DFT results

| Compound | System | Method | Remark | q<sub>Bader</sub> of the reacting Rh atom at the transition state [e] | q<sub>Bader</sub> of the reacting N atom at the transition state [e] | q<sub>Bader</sub> of the reacting Hf atom at the transition state [e] | q<sub>Bader</sub> of the reacting Cl atom at the transition state [e] |
|---|---|---|---|---|---|---|---|
| bare Rh(111) | reaction [C5H14NSi]* + HfCl4 → Cl* + [C5H14NSi]HfCl3* at a full inhibitor layer of (dimethylamino)trimethylsilane (bound by SiMe3(NMe2) → SiC5H14N* + ½ H2; 2.0 per nm²), 0.99 nm² cell | r2SCAN+rVV10 | r2SCAN+rVV10's magnetism here may be an artefact | -0.06 | -1.45 | 2.39 | -0.59 |